DFT results

## ordered Mg0.125Zn0.875Se (F-43m), nickel replacing zinc (Ni_Zn), ordered alloy, 24g site, 4 Se neighbours at a mean 2.46 Å
r2SCAN meta-GGA results
QTAIM charge of the Ni atom with the defect in the +1 charge state: 0.72 e
QTAIM charge of the Ni atom with the defect in the 0 charge state: 0.73 e
QTAIM charge of the Ni atom with the defect in the -1 charge state: 0.45 e

## ordered In0.25Al0.75As (P-43m), nickel replacing indium (Ni_In), alloy with ordered site occupancies
r2SCAN meta-GGA results
QTAIM charge of the Ni atom with the defect in the 0 charge state: 0.41 e
QTAIM charge of the Ni atom with the defect in the -1 charge state: 0.42 e
QTAIM charge of the Ni atom with the defect in the -2 charge state: 0.23 e